Calculated properties

mBEEF predicts that a neutral vacant Ir site (Va$_{\mathrm{Ir}}$) in VIrCoGa (#216) (32-atom cell, chemical potentials of the pure elements) (remark: doubtful: it includes the strain energy of another functional's geometry) has a formation energy of 3.53 eV.
MACE-MPA-0+D3(BJ) (machine-learned potential) gives neutral antisite Bi on the Te sublattice (BiTe) (site 3 of 8) in Bi$_{2}$Sb$_{4}$SeTe$_{8}$ (#156) (45-atom cell, chemical potentials of the pure elements) a formation energy of 0.88 eV.
rVV10 gives a neutral Pt-on-Sb antisite in LiMgPtSb (F-43m) (32-atom cell, from the pure elements) (remark: doubtful: it includes the strain energy of another functional's geometry) a formation energy of -1.03 eV.
r2SCAN+D3(BJ)-ATM predicts that a neutral native F interstitial (F$_{\mathrm{i}}$) in Ag$_{5}$InF$_{8}$ (#82) (28-atom cell, chemical potentials of the pure elements) (remark: doubtful: it includes the strain energy of another functional's geometry) has a formation energy of -0.71 eV.
r²SCAN predicts that a neutral native Cu interstitial (Cu$_{\mathrm{i}}$) in B27 YCu (Cu-rich limit, 32-atom supercell) has a formation energy of 1.02 eV.
LDA gives a neutral Ag vacancy in Mg6RhAg (I4/mmm) (72-atom cell, from the pure elements) (remark: doubtful: it includes the strain energy of another functional's geometry) a formation energy of 0.56 eV.
r²SCAN predicts that neutral antisite Ti on the Ru sublattice (TiRu) in Ba$_{2}$TiRuO$_{6}$ (#123) (40-atom cell, chemical potentials of the pure elements) has a formation energy of -7.02 eV.
GGA-PBEsol predicts that a neutral Ta-on-Nb antisite (site 6 of 6) in TaNb6C3N4 (Cm) (42-atom cell, from the pure elements) has a formation energy of -0.07 eV.
PET-MAD-S 1.6 (machine-learned potential) gives a neutral Cu-on-V antisite (site 3 of 5) in V12CuGe3 (Pmmm) (32-atom cell, from the pure elements) a formation energy of 0.81 eV.
GGA-PBEsol predicts that a neutral Nb vacancy (14-fold site) in Nb3Mo2 (I4/mmm) (25-atom cell, Mo-rich) has a formation energy of 3.95 eV.
mBEEF predicts that neutral H at an interstitial site (H$_{\mathrm{i}}$) in Ta$_{2}$NbWS$_{8}$ (#187) (36-atom cell, chemical potentials of the pure elements) (remark: doubtful: it includes the strain energy of another functional's geometry) has a formation energy of -0.37 eV.
MACE-MPA-0 (machine-learned potential) predicts that a neutral O vacancy (4-fold site) in K4RuN6O12 (R-3) (46-atom cell, from the pure elements) has a formation energy of 2.29 eV.